- clean W(110) surface, surface W atom (bonded to 10 W, and to 2 O of the adsorbate; 0.1 Å above the adsorbate-free surface's top heavy atom; one of 2 alike) beside reacted O3 (split into 3 × O (on W)), 0.88 nm⁻² coverage: r²SCAN ΔSCF on r²SCAN+rVV10 geometries (remark: its lab check passed, but had no case like this; other products may be lower) W 4f7/2 BE (vs. EF, one-point calibration to experiment) 31.64 eV, W 4f7/2 BE shift from the substrate signal 0.25 eV, initial-state contribution to the substrate-referenced tungsten 4f7/2 binding-energy shift 0.37 eV, core-hole screening contribution to the W 4f7/2 BE shift relative to the substrate signal -0.12 eV